Relaxed structures from a DFT study of these cases:
- a Zn vacancy near the interface of amorphous HfO2 on amorphous InGaZn4O7
- a Zn vacancy with added H near the interface of amorphous HfO2 on amorphous InGaZn4O7

They can include metastable forms and reference structures, such as a clean host or a free molecule. Learned potentials proposed many of the starting structures, and made any amorphous part.

A periodic cell (Ga11Hf40In11O157Zn43, charge +2), relaxed in HSE06:
262
Lattice="11 0 0 0 11 0 0 0 26.5684" pbc="T T T"
O 4.377 8.613 0.088
O 10.934 7.105 0.524
O 2.94 6.481 0.638
In 1.53 2.484 0.861
O 6.76 8.954 0.904
O 9.73 9.48 0.872
Zn 0.202 10.757 1.031
Zn 7.29 7.072 1.066
O 6.141 5.491 1.321
Zn 2.858 8.368 1.389
Zn 5.889 1.788 1.459
O 1.355 4.45 1.482
In 7.993 10.491 1.521
O 5.165 10.973 1.476
O 1.841 9.922 1.641
Zn 4.381 5.964 1.949
O 10.911 1.556 1.991
Zn 3.341 0.04 2.163
O 7.83 1.407 2.223
Zn 10.172 7.886 2.161
O 2.643 1.825 2.5
Zn 5.534 9.195 2.483
O 8.91 4.066 2.622
Ga 9.327 2.308 2.701
O 5.431 3.141 2.743
Zn 6.922 4.325 2.693
O 8.437 7.148 2.717
O 4.288 7.78 2.817
Zn 1.509 5.12 3.261
O 0.125 6.453 3.636
O 7.102 9.928 3.581
Zn 0.981 1.752 3.748
O 3.48 5.412 3.668
In 3.732 3.128 3.82
O 10.256 9.115 3.948
O 4.062 10.418 3.955
In 9.067 5.595 4.078
Zn 8.15 8.479 4.256
O 9.944 1.772 4.444
Zn 5.813 0.086 4.522
O 1.722 3.452 4.456
Ga 3.77 7.105 4.5
O 7.127 4.728 4.63
Ga 0.43 7.89 4.74
O 2.247 8.26 4.731
Zn 10.04 10.858 4.738
O 4.938 1.864 5.129
Ga 2.785 9.999 5.144
O 1.356 0.283 5.186
Zn 6.316 3.192 5.429
O 8.277 7.093 5.568
O 10 4.796 5.829
O 5.069 7.343 5.775
Zn 0.959 4.436 5.982
Zn 6.502 5.993 6.048
Zn 9.517 2.898 6.062
O 2.224 5.798 6.447
O 9.132 10.561 6.413
O 0.049 7.792 6.528
O 6.133 10.684 6.512
O 7.755 2.305 6.744
Ga 1.203 1.188 6.809
O 5.361 4.315 6.816
O 3.495 9.794 6.844
Zn 4.599 1.039 6.859
O 0.331 2.757 7.025
Zn 5.351 8.86 6.991
Ga 7.715 0.457 7.114
In 9.374 6.395 7.235
Zn 3.754 5.152 7.402
Zn 10.264 9.367 7.418
Zn 1.66 7.204 7.556
O 2.796 1.17 7.753
O 7.484 5.573 7.89
O 0.563 10.817 7.936
In 6.666 3.556 8.351
O 5.305 1.921 8.478
Ga 2.647 10.282 8.485
O 10.671 5.512 8.682
O 9.491 8.071 8.685
Zn 0.606 3.796 8.822
O 4.256 6.516 8.782
O 6.297 8.362 8.819
O 2.582 4.163 8.933
O 2.029 8.468 8.925
O 7.713 0.154 8.98
Zn 3.483 2.468 9.111
Zn 5.753 0.347 9.537
In 6.36 6.327 9.502
O 4.222 10.196 9.548
Ga 0.269 0.579 9.644
In 8.078 9.168 9.654
Zn 4.362 8.282 9.763
O 0.093 2.304 9.947
O 8.002 3.293 9.919
O 5.477 4.428 10.162
O 1.852 10.841 10.241
Ga 9.98 6.069 10.28
In 3.541 5.349 10.435
O 10.2 10.29 10.414
Zn 8.011 1.514 10.52
In 0.764 8.84 10.529
O 8.13 6.329 10.799
O 3.592 2.061 11.021
O 6.24 1.083 11.284
O 4.54 7.042 11.314
O 0.017 7.151 11.306
Zn 5.434 2.873 11.459
Zn 8.272 4.383 11.478
O 10.292 4.594 11.475
In 3.529 10.979 11.6
O 7.947 9.285 11.682
Zn 10.571 2.686 11.781
O 2.318 4.814 12.062
O 5.015 9.654 12.141
O 9.007 1.519 12.245
Zn 9.348 10.543 12.18
Zn 2.4 2.783 12.302
O 1.926 9.275 12.28
Zn 8.117 7.534 12.533
O 2.4 7.996 12.64
Zn 0.475 5.658 12.705
Ga 4.855 8.014 12.869
Zn 6.414 10.805 12.887
O 0.84 1.881 13.072
O 5.138 3.908 13.143
O 8.146 4.131 13.406
O 3.881 0.757 13.541
O 6.381 7.106 13.463
Zn 3.5 4.935 13.623
O 1.591 7.439 13.65
Ga 8.263 2.323 13.847
O 9.458 6.843 13.788
O 10.184 10.037 13.825
Zn 6.452 5.109 13.885
O 6.584 1.623 13.984
Zn 0.845 0.093 14.084
Zn 10.761 8.212 14.244
O 2.892 3.115 14.304
O 10.959 4.502 14.45
O 7.182 9.688 14.355
Hf 4.815 2.254 14.678
O 4.393 8.409 14.693
Hf 1.057 2.903 15.009
Zn 3.914 10.378 14.963
O 9.347 1.593 15.149
O 1.992 9.862 15.118
Hf 9.271 5.388 15.243
O 3.166 5.856 15.212
Hf 8.767 10.366 15.425
O 7.268 5.941 15.506
Hf 6.577 7.938 15.514
Hf 2.525 7.753 15.719
O 0.917 1.136 15.828
O 5.081 3.902 15.966
O 0.565 7.62 15.985
O 8.231 3.828 16.119
O 4.704 0.864 16.159
O 8.473 8.4 16.156
O 7.616 0.511 16.609
O 10.39 9.912 16.554
O 1.807 3.575 16.773
O 5.846 9.271 16.937
Hf 3.407 4.823 16.961
O 5.54 6.75 16.97
O 9.683 6.052 17.076
Hf 1.335 10.511 17.077
Hf 8.768 2.183 17.182
O 2.956 9.143 17.233
Hf 6.615 4.829 17.292
Hf 10.172 8.011 17.477
O 2.996 6.688 17.611
Hf 5.875 0.219 17.697
O 10.19 3.573 18.057
Hf 4.559 8.126 18.111
O 2.035 0.949 18.231
O 10.193 1.033 18.248
O 7.234 2.96 18.247
O 4.82 4.497 18.425
Hf 0.894 2.497 18.526
O 7.632 5.907 18.732
O 0.491 9.316 18.661
O 8.811 8.722 18.908
O 4.806 10.03 19.005
O 7.46 0.38 19.056
O 5.12 1.649 19.224
O 2.23 4.059 19.21
Hf 9.492 5.195 19.173
O 0.157 6.669 19.159
Hf 9.302 10.698 19.583
O 5.559 7.505 19.795
Hf 4.164 3.417 20.028
Hf 7.622 7.754 20.242
Hf 7.159 2.096 20.298
Hf 1.588 5.691 20.299
O 8.584 3.702 20.366
O 0.539 2.173 20.506
Hf 1.146 8.976 20.499
Hf 4.356 0.141 20.567
O 2.639 7.55 20.598
O 2.398 10.503 20.63
O 8.933 1.21 20.843
O 10.804 4.754 20.835
O 8.892 6.471 20.941
O 10.817 10.449 21.04
O 3.299 1.873 21.093
O 5.851 3.539 21.084
O 3.47 5.034 21.247
O 8.29 9.575 21.26
O 6.123 0.634 21.468
Hf 9.897 2.83 21.62
Hf 4.643 7.428 21.654
Hf 1.558 0.974 21.832
O 4.685 9.509 21.834
O 10.945 7.972 21.999
O 6.662 8.019 22.115
O 1.32 5.896 22.389
O 5.683 5.939 22.645
Hf 10.057 5.988 22.557
O 7.814 2.603 22.657
Hf 6.562 10.068 22.661
Hf 9.868 9.871 22.829
O 1.645 3.165 22.924
O 1.531 9.684 22.924
O 10.82 1.212 22.976
Hf 6.475 4.116 22.977
Hf 2.868 4.61 23.168
O 10.225 4.007 23.27
O 3.517 7.336 23.345
O 8.174 5.498 23.439
Hf 1.486 7.696 23.468
O 8.26 10.888 23.537
O 4.567 3.5 23.648
O 2.499 0.936 23.683
O 8.854 8.206 23.703
Hf 7.046 7.123 24.069
O 5.692 0.641 24.247
Hf 0.426 2.511 24.547
O 10.911 6.736 24.478
O 6.051 8.939 24.455
Hf 7.71 1.499 24.636
O 10.741 9.677 24.712
O 2.407 5.689 24.848
Hf 4.05 1.875 24.874
Hf 1.825 10.451 24.89
O 7.122 3.569 24.968
Zn 9.054 4.152 24.953
O 9.479 2.109 25.151
O 5.566 6.138 25.248
O 2.117 8.453 25.259
Hf 3.867 7.164 25.442
O 2.33 2.924 25.544
Hf 9.825 8.105 25.636
O 3.616 0.028 25.769
O 10.908 4.132 25.789
O 8.15 7.035 25.872
O 0.824 0.868 26.003
Hf 5.53 10.192 26.049
O 7.28 0.348 26.266
Zn 5.862 4.398 26.251
O 5.042 2.615 26.436
Hf 1.076 5.617 26.435

A periodic cell (Ga11Hf40In11O157Zn44), relaxed in r2SCAN:
263
Lattice="11 0 0 0 11 0 0 0 26.5684" pbc="T T T"
O 4.35 8.603 0.155
O 10.896 7.096 0.555
O 2.907 6.473 0.686
In 1.436 2.487 0.858
O 6.74 8.952 0.924
O 9.691 9.479 0.87
Zn 7.305 7.093 1.115
Zn 0.15 10.749 1.068
O 6.16 5.527 1.323
Zn 5.893 1.77 1.416
O 1.27 4.449 1.496
Zn 2.832 8.347 1.489
O 5.149 10.961 1.518
O 1.824 9.931 1.593
In 7.966 10.488 1.587
O 10.843 1.536 2.043
Zn 4.409 5.998 1.963
Zn 3.314 0.043 2.153
Zn 10.143 7.913 2.179
O 7.78 1.406 2.343
O 2.615 1.836 2.473
Zn 5.505 9.135 2.525
O 5.398 3.219 2.563
O 8.905 4.087 2.661
Zn 6.923 4.34 2.698
Ga 9.287 2.321 2.797
O 8.409 7.217 2.779
O 4.227 7.771 2.887
Zn 1.473 5.143 3.239
O 3.452 5.378 3.599
O 0.114 6.489 3.632
O 7.047 9.92 3.592
Zn 0.981 1.788 3.725
In 3.743 3.182 3.729
O 10.231 9.155 3.921
O 4.029 10.558 3.991
In 9.064 5.664 4.11
Zn 5.829 0.24 4.382
O 1.725 3.474 4.446
Zn 8.187 8.611 4.417
O 9.94 1.836 4.541
O 7.126 4.825 4.625
Ga 3.623 6.997 4.61
O 2.194 8.327 4.591
Ga 0.401 7.94 4.742
Zn 10.093 10.902 4.772
O 5.063 2.038 5.009
O 1.268 0.261 5.099
Ga 2.759 10.017 5.134
Zn 6.413 3.315 5.503
O 8.303 7.153 5.658
O 5.082 7.344 5.681
Zn 1.067 4.632 5.919
O 10.073 4.919 5.853
Zn 9.563 3.034 6.139
Zn 6.556 6.103 6.092
O 2.42 6.037 6.202
O 8.922 10.347 6.221
O 6.061 10.857 6.405
O 0.103 7.87 6.55
Ga 1.169 1.329 6.644
Zn 5.426 8.982 6.641
Zn 4.683 1.3 6.739
O 7.796 2.371 6.8
O 5.375 4.47 6.837
O 3.404 9.524 6.82
O 0.457 2.976 6.946
Ga 7.725 0.476 7.025
In 9.502 6.516 7.311
O 2.856 1.138 7.365
Zn 10.309 9.508 7.401
Zn 3.735 5.242 7.458
Zn 2.005 7.569 7.471
O 0.069 0.306 7.718
O 7.678 5.487 7.938
O 6.43 8.309 8.226
Ga 2.734 10.458 8.389
O 5.209 1.997 8.482
In 6.525 3.653 8.464
Zn 0.633 3.869 8.749
O 1.521 9.072 8.652
O 2.602 4.112 8.83
O 10.742 5.588 8.759
O 3.451 6.856 8.772
O 9.558 8.319 8.826
O 7.675 0.21 8.895
Zn 3.295 2.327 9.191
Zn 4.642 8.291 9.266
Zn 5.718 0.447 9.515
Ga 0.238 0.898 9.464
O 4.226 10.181 9.535
In 6.766 6.404 9.563
In 7.82 9.208 9.642
O 2.044 0.668 9.783
O 10.691 2.564 9.84
O 5.343 4.914 9.867
In 0.304 8.994 10.299
O 7.418 3.247 10.399
In 3.353 5.432 10.392
O 10.2 10.735 10.418
Zn 8.156 1.434 10.52
Ga 10.29 6.006 10.471
O 5.988 7.96 10.689
O 8.451 6.281 10.894
O 3.908 2.09 11.045
O 0.492 7.185 11.2
O 6.41 0.781 11.278
In 3.426 10.975 11.518
Zn 5.727 2.731 11.564
Zn 8.404 4.394 11.639
O 10.409 4.607 11.701
O 8.27 9.234 11.654
Zn 10.745 2.68 11.792
O 1.703 9.746 11.912
O 2.255 4.586 12.008
O 3.734 6.82 12.053
Zn 9.45 10.651 12.237
O 9.082 1.61 12.288
Zn 2.671 2.67 12.408
Zn 2.15 7.934 12.359
Ga 5.208 7.898 12.378
Zn 8.271 7.541 12.589
O 4.741 9.645 12.566
Zn 6.412 10.736 12.91
O 0.975 1.81 12.981
O 5.173 3.898 13.086
Zn 0.607 5.454 13.061
Zn 3.571 5.112 13.42
O 6.475 7.039 13.391
O 3.774 0.849 13.483
O 8.193 4.136 13.547
Zn 1.072 10.85 13.741
O 6.59 1.637 13.901
Ga 8.303 2.312 13.893
Zn 6.437 5.053 13.93
O 9.509 6.767 13.871
O 1.414 7.067 13.882
O 10.215 9.963 13.851
O 7.141 9.627 14.314
O 2.934 3.152 14.405
Zn 10.82 8.138 14.377
O 10.913 4.304 14.608
Zn 4.009 10.189 14.645
Hf 4.806 2.203 14.691
O 2.107 9.632 14.93
Hf 1.097 2.699 14.99
O 4.46 8.253 14.965
O 9.381 1.581 15.197
O 3.261 5.708 15.188
Hf 9.258 5.312 15.301
Hf 8.745 10.36 15.367
O 7.243 5.9 15.52
Hf 6.484 7.871 15.5
O 1.04 0.861 15.598
Hf 2.576 7.593 15.662
O 5.146 3.797 15.998
O 4.725 0.741 16.081
O 8.446 8.386 16.114
O 8.199 3.803 16.227
O 0.617 7.89 16.238
O 7.548 0.517 16.534
O 10.248 10.011 16.606
O 1.778 3.376 16.811
Hf 3.39 4.657 16.9
Hf 1.315 10.314 16.916
O 5.923 9.19 17.018
O 9.722 6.048 17.123
O 5.578 6.66 17.053
Hf 8.705 2.12 17.24
Hf 6.586 4.788 17.343
O 2.911 9.021 17.274
Hf 10.027 8.056 17.454
O 2.994 6.514 17.581
Hf 5.848 0.138 17.665
O 1.898 0.778 18.132
O 10.194 3.558 18.122
Hf 4.527 8.052 18.098
O 10.129 1.061 18.302
O 7.199 2.923 18.331
O 4.772 4.386 18.438
Hf 0.863 2.376 18.55
O 0.27 9.385 18.675
O 7.643 5.857 18.797
O 8.697 8.693 18.936
O 7.481 0.355 19.005
O 4.779 9.948 18.999
O 5.065 1.565 19.222
Hf 9.508 5.155 19.213
O 2.2 3.923 19.282
O 0.225 6.753 19.333
Hf 9.325 10.636 19.572
O 5.535 7.44 19.815
Hf 4.133 3.308 20.042
Hf 7.149 2.024 20.312
Hf 1.628 5.607 20.325
Hf 7.583 7.685 20.274
O 8.574 3.658 20.418
Hf 1.043 8.786 20.383
O 0.544 2.042 20.55
Hf 4.307 0.025 20.557
O 2.66 7.492 20.58
O 2.353 10.322 20.57
O 8.924 1.132 20.87
O 10.822 4.682 20.854
O 8.906 6.438 20.983
O 3.248 1.728 21.129
O 5.826 3.453 21.106
O 10.83 10.352 21.071
O 3.506 5.016 21.248
O 8.276 9.526 21.299
O 6.102 0.545 21.445
Hf 9.916 2.752 21.624
Hf 4.606 7.364 21.653
Hf 1.522 0.749 21.829
O 4.64 9.447 21.873
O 6.629 7.974 22.15
O 10.921 7.968 22.058
O 1.325 5.901 22.401
Hf 10.074 5.929 22.574
O 7.794 2.525 22.692
O 5.666 5.878 22.661
Hf 6.52 10.031 22.695
Hf 9.81 9.836 22.831
O 10.795 1.156 22.972
O 1.68 3.256 22.98
Hf 6.484 4.061 22.984
O 1.607 9.701 22.999
Hf 2.931 4.657 23.201
O 10.222 3.945 23.275
O 3.495 7.274 23.369
O 8.176 5.459 23.459
Hf 1.474 7.708 23.488
O 8.219 10.839 23.59
O 4.585 3.455 23.656
O 8.815 8.172 23.737
O 2.342 0.982 23.763
Hf 7.02 7.07 24.089
O 5.671 0.578 24.249
Hf 0.485 2.467 24.506
O 10.903 6.698 24.512
O 6.005 8.881 24.506
Hf 7.705 1.48 24.665
O 10.726 9.634 24.714
Hf 4.019 1.855 24.869
O 2.414 5.659 24.905
O 7.134 3.557 24.999
Zn 9.076 4.094 24.971
Hf 1.79 10.424 24.974
O 9.492 2.058 25.136
O 5.529 6.097 25.268
O 2.092 8.412 25.304
Hf 3.848 7.157 25.492
O 2.346 2.893 25.591
Hf 9.792 8.079 25.65
O 3.604 -0.001 25.778
O 10.928 4.079 25.794
O 8.119 7.004 25.903
O 0.778 0.851 26.056
Hf 5.513 10.166 26.076
O 7.235 0.382 26.338
Zn 5.86 4.381 26.284
O 5.056 2.584 26.391
Hf 1.045 5.619 26.441
